Calculated properties

ordered YOBr₀.₂₅Cl₀.₇₅ (space group I4mm, tetragonal) was studied in GGA-PBE, where its electron effective mass equals 0.65 m_e.

Ga2TeS2 (space group P1) was studied in GGA-PBE, where its electron effective mass equals 0.23 m_e.

Within GGA-PBE, GaO₃Sc (space group R32, rhombohedral) is found to have an electron effective mass of 0.43 m_e.

ordered In₀.₅Ga₀.₅S₀.₅Se₀.₅ (space group Cm, monoclinic) was studied in rev-vdW-DF2, where its electron effective mass equals 0.12 m_e.

Ge₃Si₂Sn (space group Imm2, orthorhombic) was studied in GLLB-SC, where its electron effective mass equals 0.27 m_e.

AlFeLa₂O₆ (space group R3̄, rhombohedral) was studied in r2SCAN meta-GGA (remark: not the ground state; doubtful), where its electron effective mass equals 2.87 m_e.

Within GGA-PBE, ordered Al₀.₇₅Ga₀.₂₅Sb₀.₅As₀.₅ (space group Fmm2, orthorhombic) (remark: doubtful) is found to have an electron effective mass of 0.07 m_e.

Within non-SCC DFTB+LJ (tight binding), BN (space group P-6m2) (remark: doubtful) is found to have an electron effective mass of 0.82 m_e.

Within GGA-PBEsol, Mg2AsI (space group R3m) is found to have an electron effective mass of 0.15 m_e.

Within GGA-PBE, CeZrO2S2 (space group R3m) (remark: doubtful) is found to have an electron effective mass of 3.23 m_e.

Ag₄O₄W (space group I4/mmm, tetragonal) was studied in r2SCAN meta-GGA, where its electron effective mass equals 0.33 m_e.

ordered MgBr₁.₅Cl₀.₅ (space group Cm, monoclinic) was studied in PBE+D3(BJ), where its electron effective mass equals 0.31 m_e.

Within GGA-PBEsol, Sc3InAlN5 (space group Cm) is found to have an electron effective mass of 0.60 m_e.

Al₂As₄Ga₄PSb (space group C2, monoclinic) was studied in GGA-PBEsol, where its electron effective mass equals 0.06 m_e.

Within r2SCAN meta-GGA, scandium orthoniobate (space group Cmc2₁, orthorhombic) (remark: doubtful) is found to have an electron effective mass of 1.56 m_e.

Within r2SCAN meta-GGA, Ga₃O₆Sc (space group R3̄, rhombohedral) is found to have an electron effective mass of 0.36 m_e.